DFT results

| crystal | symmetry | case | functional | remark | typical distance from Si to the nearest Si [Å] | typical distance from Si to the nearest Y [Å] | typical distance from Y to the nearest Y [Å] |
|---|---|---|---|---|---|---|---|
| yttrium monosilicide | Cmcm | antisite mixing between the sublattices, chemical long-range order 0.75 on a scale from 0 for random to 1 for ordered | PBEsol | the lattice partly rebuilt itself on relaxing; a cell changed shape, which a film might not allow | 2.44 | 2.87 | 3.39 |